Calculated properties

1. amorphous InGaZnO4 of low density (4.75 g/cm³), O atom (bonded to 2 Ga and 1 Zn; 3.70 Å from the defect) at an O vacancy holding one H (charge +1; as H on metal; the missing O was bonded to 3 In; nearest metals In at 1.9 Å, In at 2.1 Å, In at 2.1 Å, Zn at 3.2 Å and Zn at 3.4 Å): HSE06 on r²SCAN geometries (remark: such values missed their lab check; a learned potential made the glass) C_Q(¹⁷O) 5.18 MHz
2. Ag 2-atom cluster on dimerized Si(100)-(2×1) carrying a single H on every dimer atom, without surface reaction: r²SCAN+rVV10 (remark: this method missed its lab check) energy of the heaped or upright form less the flat-lying form 0.29 eV
3. CCHC(C)CHCCHC* → CHCCHC(C)CHC* + C* on Ru(10-11): optB88-vdW//rev-vdW-DF2 (remark: the same calculation in rev-vdW-DF2 missed its lab check) transition-state energy relative to the adsorbed reactant 1.22 eV
4. α-cristobalite SiO2 (101) with silanol number αOH = 4.9 nm⁻² (single silanols), Al atom (bonded to 4 Cl) of intact adsorbed Al2Cl6, surface coverage 0.61 nm⁻²: HSE06 ΔSCF on r²SCAN+rVV10 geometries (remark: not checked against measurements; partly dissociated, with a bond stretched by over 18%; at best metastable, as a reacted form is lower) Al 2p3/2 binding energy shift relative to Al bonded to 4 Cl in gas-phase Al2Cl6 -1.40 eV
5. zinc-blende SiC, H at the C position, RTA at 300 K, 1×10²⁰ cm⁻³ defects in the +1 charge state, H displaced on relaxation into an interstitial–vacancy-like pair, without phonon–carrier scattering: HSE06 (partly with r²SCAN force constants) + T-matrix and Boltzmann transport (remark: the same calculation in r2SCAN missed its lab check on dopants that give free carriers; the defect's scattering is probably a little low; may not be converged in the phonon mesh; from a small supercell, whose images affect the defect strongly) frequency below which phonons contribute 50% of κL 2.0 THz, cutoff phonon mean free path for 50% accumulation of κ_lat 2500 nm
6. GaN, Fe at the Ga position neighboring an interstitial H atom, charge 0, Cs symmetry, local vibrational mode: the highest of 4, mainly a stretch of N-H: DFT (r2SCAN) anharmonic fundamental frequency in the independent-mode approximation 2986 cm^-1, anharmonic first-overtone frequency 5822 cm^-1, anharmonic fundamental ν01 after H → D isotopic substitution 2206 cm^-1, anharmonicity-corrected H/D isotopic wavenumber ratio 1.353, relative anharmonic shift from the harmonic wavenumber -5.5 %
7. HfO2(001) (monoclinic phase, bare surface), etch step *HfCl2 + HCl(g) → *HfCl2-Cl + H (on 1 O) (HCl splitting its H-Cl bond; once the site has reacted with 2 HCl), simulation cell with a 1.06 nm² cross-section parallel to the surface: r²SCAN+rVV10 (remark: the surface is metastable, as it has a lower form) Hf-Cl distance of the newly formed bond in the product 2.50 Å
8. Cu in Fm-3m, (001)[100] shear loading, all other σij = 0: RPBE Cauchy shear stress τ under 1.4% shear deformation 0.99 GPa, Cauchy shear stress τ under 3.5% shear deformation 2.41 GPa, Cauchy shear stress τ under 7% shear deformation 4.37 GPa, Cauchy shear stress τ under 8.8% shear deformation 5.05 GPa, Cauchy shear stress τ under 10.5% shear deformation 5.49 GPa, Cauchy shear stress τ under 11.3% shear deformation 5.52 GPa
9. Mo5Si3 in I4/mcm, Mo-on-Si antisite, the 8h Si site: r²SCAN + defect scattering theory (remark: not checked against measurements) Tr(Δρ0)/(3c) (c → 0) 57.5 μΩ cm per at.%, dilute-limit defect resistivity per at.% for current along a 56.4 μΩ cm per at.%, Δρ0,c per at.% in the dilute limit 59.6 μΩ cm per at.%
10. stack of amorphous Al2O3 on monolayer WSe2, interface number 2: TASK (remark: one small model of the interface; the same calculation in HSE06 missed its lab check) valence band offset (VBM of monolayer WSe2 less that of amorphous Al2O3) 1.66 eV, conduction band offset (CBM of amorphous Al2O3 less that of monolayer WSe2) 2.97 eV
11. a-In–Ga–Zn–O with cation ratio In:Ga:Zn = 5:1:6, Zn atom (bonded to 5 O; to 4 O without the defect; 3.67 Å from the defect) at an O vacancy (charge 0; the missing O was bonded to 4 In; nearest metals In at 1.5 Å, In at 2.1 Å, In at 2.2 Å, In at 2.6 Å and Zn at 3.7 Å): DFT (r2SCAN) (remark: not checked against measurements; a learned potential made the glass; with the core hole its sign may differ) Zn 1s XPS binding energy shift (initial-state approximation) referenced to the mean of all Zn sites in the defect-free film -0.01 eV, initial-state contribution to the Zn 1s binding energy shift, referenced to the same atom with no defect present -0.09 eV
12. amorphous In-Ga oxide (In:Ga = 1:2), O atom (bonded to 3 Ga at 1.84 to 2.07 Å), defect-free, quenched sample 1: r²SCAN with semicore states (remark: such values missed their lab check; a learned potential made the glass) C_Q(¹⁷O) -5.80 MHz
13. substitutional Rh on the W site in freestanding 2H-WS2 monolayer: hybrid DFT (HSE06) (remark: such values missed their lab check) (2+/1+) thermodynamic transition level above the valence band edge -0.45 eV, (2+/1+) thermodynamic transition level below the conduction band edge 2.81 eV, ε(+2/+1) − E_vac -6.56 eV, (1+/0) thermodynamic transition level above the valence band edge 0.58 eV, (1+/0) thermodynamic transition level below the conduction band edge 1.78 eV, ε(+1/0) − E_vac -5.54 eV
14. amorphous Al2O3 with 7.2 OH per nm², reaction O-H* + RuCp2 → O-Ru(C5H5)* + CpH (RuCp2 = bis(cyclopentadienyl)ruthenium), 1.11 nm² cell: r²SCAN+rVV10 (remark: one patch of a glass that a learned potential made; the slab has a lower form) product-state length of the newly formed Ru–O bond 2.07 Å
15. clean (110) surface of Mo, reaction NH2* → NH* + H* (ligand's decomposition on a metal; following NH3 → NH2* + H), cell cross-section 1.12 nm² parallel to the surface: transition-state theory on rev-vdW-DF2//r²SCAN+rVV10 log₁₀ of the first-order rate constant for barrier crossing at 100 °C, in s⁻¹ 8.2, log₁₀ of the first-order rate constant for barrier crossing at 200 °C, in s⁻¹ 9.2, log₁₀ of the first-order rate constant for barrier crossing at 300 °C, in s⁻¹ 9.8, log₁₀ of the first-order rate constant for barrier crossing at 400 °C, in s⁻¹ 10.3
16. second transition state in the aqueous cleavage of the Si-H bond of Si(OH)-H on an edge of a ten-atom cage cut from silicon and capped with H, as on a (100) face (a cluster model of silicon) by HF2⁻, 3 further explicit waters, etchant at 1 mol/L, associative path; at this point: Si-H breaks and 2 H transfers: ωB97M-V/SMD//B3LYP-D4 Wiberg bond order between the central Si and the leaving H 0.37, central Si atomic charge (IAO) 1.05 e, net atomic charge of the leaving H from IAO population analysis -0.30 e
17. a Si dangling bond (backed by two Si and one O) near the interface of SiO2 on Si(001) (model 3), 0.7 Å into the Si from interface 2, total charge 0, reaction: Si• + H2 → Si-H + H: LC-ωPBE (remark: one path at one site in one model; the released atom ends up bonded, not free; the same calculation in HSE06 missed its lab check) ETS − EIS 0.76 eV, reverse activation energy 0.75 eV, reaction energy 0.00 eV
18. gaseous NiCl2, 10 Pa in 100 Pa N2: unimolecular rate theory on PBE0-D3(BJ) (remark: the same calculation in ωB97M-V missed its lab check on main-group rates; the vapour is mostly oligomers, which may decompose faster; faster routes may be missing) log10 of the upper limit to the total single-step unimolecular decomposition rate via monomers in s⁻¹ at 100 °C -44.2, log10 of the upper limit to the total single-step unimolecular decomposition rate via monomers in s⁻¹ at 200 °C -31.4, log10 of the upper limit to the total single-step unimolecular decomposition rate via monomers in s⁻¹ at 300 °C -23.2, log10 of the upper limit to the total single-step unimolecular decomposition rate via monomers in s⁻¹ at 400 °C -17.9
19. gaseous triplet CuHClI: ωB97X-D3(BJ) (remark: a species has a lower, rearranged form; a species is a high-lying triplet, not what would really form) dipole moment μ 1.61 D
20. amorphous oxide of Ga and Zn in the atomic ratio 2:1, O atom (bonded to 1 Ga and 2 Zn; 2.25 Å from the defect) at an O vacancy holding one H (charge -1; as H on metal; the missing O was bonded to 2 Ga and 1 Zn; nearest metals Ga at 1.4 Å, Zn at 1.5 Å, Ga at 2.1 Å, Zn at 3.1 Å and Ga at 3.3 Å): LAK on r²SCAN geometries (remark: such values missed their lab check; a learned potential made the glass; metals trap two of the electrons, and in HSE06 such forms are almost never as stable as charge +1) C_Q(¹⁷O) 4.27 MHz
21. cleavage of the TeO(OH)–OH bond in gas-phase TeO(OH)2: B2GP-PLYP-D3(BJ)//ωB97X-D3(BJ) (remark: not checked against measurements) BDE at 0 K 3.14 eV